DFT-r2SCAN gives ordered AgBSe<sub>1.5</sub>S<sub>0.5</sub> [C2] a heat of formation of -0.18 eV/atom. r2SCAN+rVV10 predicts that Ta<sub>2</sub>Se [P4/nmm] has a heat of formation of -0.54 eV/atom.